MgAl2GeN4 [I-42m] was studied in revTPSS, where its theoretical VBM–CBM gap equals 3.32 eV.